Within RPBE, a B substitutional on Co in cobalt silicide CoSi2 [Fm-3m, No. 225] (remark: not checked against measurements) is found to have a relative formation energy of B (most stable site = 0) under extreme Co-rich conditions, at which a native defect forms at no energy cost of 0.00 eV, a relative formation energy of B (most stable site = 0) under extreme Si-rich conditions, at which a native defect forms at no energy cost of 0.00 eV and a formation energy relative to the most stable B site, at the midpoint of the chemical potential range of 0.00 eV.
Off-center B_Rh in rhodium silicide RhSi [Pnma, No. 62] was studied in RPBE (remark: not checked against measurements), where its relative formation energy of B (most stable site = 0) under extreme Rh-rich conditions, at which a native defect forms at no energy cost equals 4.65 eV, its relative formation energy of B (most stable site = 0) under extreme Si-rich conditions, at which a native defect forms at no energy cost equals 0.24 eV and its formation energy relative to the most stable B site, at the midpoint of the chemical potential range equals 1.81 eV.
Within r2SCAN, B in an interstitial position in Ir [Fm-3m, No. 225] (remark: not checked against measurements) is found to have a ΔEf relative to the most stable B site of 0.00 eV.
Within PBEsol, a B substitutional on Si in platinum silicide PtSi [Pnma, No. 62] (remark: not checked against measurements; the crystal distorts easily, so it may depend on the cell) is found to have a relative formation energy of B (most stable site = 0) under extreme Pt-rich conditions, at which a native defect forms at no energy cost of 0.00 eV, a relative formation energy of B (most stable site = 0) under extreme Si-rich conditions, at which a native defect forms at no energy cost of 0.65 eV and a formation energy relative to the most stable B site, at the midpoint of the chemical potential range of 0.00 eV.
Within PBEsol, off-center substitutional B at the V site in vanadium silicide VSi2 [P6222, No. 180] (remark: not checked against measurements) is found to have a relative formation energy of B (most stable site = 0) under extreme V-rich conditions, at which a native defect forms at no energy cost of 4.74 eV, a relative formation energy of B (most stable site = 0) under extreme Si-rich conditions, at which a native defect forms at no energy cost of 0.26 eV and a formation energy relative to the most stable B site, at the midpoint of the chemical potential range of 2.08 eV.
Off-center B_Nb in niobium silicide NbSi2 [P6222, No. 180] was studied in PBEsol (remark: not checked against measurements), where its relative formation energy of B (most stable site = 0) under extreme Nb-rich conditions, at which a native defect forms at no energy cost equals 5.67 eV, its relative formation energy of B (most stable site = 0) under extreme Si-rich conditions, at which a native defect forms at no energy cost equals 0.70 eV and its formation energy relative to the most stable B site, at the midpoint of the chemical potential range equals 2.88 eV.
Within PBEsol, a B substitutional on Ni in Ni-Al compound NiAl [Pm-3m, No. 221] (remark: not checked against measurements) is found to have a relative formation energy of B (most stable site = 0) under extreme Ni-rich conditions, at which a native defect forms at no energy cost of 1.71 eV, a relative formation energy of B (most stable site = 0) under extreme Al-rich conditions, at which a native defect forms at no energy cost of 0.00 eV and a formation energy relative to the most stable B site, at the midpoint of the chemical potential range of 0.71 eV.
Within PBEsol, a B substitutional on Ni in nickel silicide NiSi2 [Fm-3m, No. 225] (remark: not checked against measurements; the real crystal may never be dilute in its defects) is found to have a relative formation energy of B (most stable site = 0) under extreme Ni-rich conditions, at which a native defect forms at no energy cost of 0.83 eV, a relative formation energy of B (most stable site = 0) under extreme Si-rich conditions, at which a native defect forms at no energy cost of 0.00 eV and a formation energy relative to the most stable B site, at the midpoint of the chemical potential range of 0.00 eV.